Compound; Space group; System; Theory; Remark; g(EF), electronic density of states per atom at the Fermi level [states/(eV atom)]
aluminium (Al); #225; randomly placed S atoms on Al sites, 12.0 per 100 lattice sites; LDA on PBEsol geometries; "the lattice partly rebuilt itself on relaxing; a cell changed shape, which a film might not allow"; 0.38